{"compound": "vapor-phase conversion of VCl₄ to V(N(CH₃)₂)Cl₃ by protonolysis with HN(CH₃)₂ (byproduct HCl)", "method": "ωB97X-D3(BJ)", "V-N bond length in the first product (bond formed by the reaction) [Å]": 1.77, "Mayer bond order between the newly bonded V and N atoms in the first product": 1.28, "first product's Hirshfeld charge on vanadium [e]": 0.35, "newly formed H–Cl bond distance in product 2 [Å]": 1.28, "H-Cl Mayer BO (bond formed, product 2)": 0.99}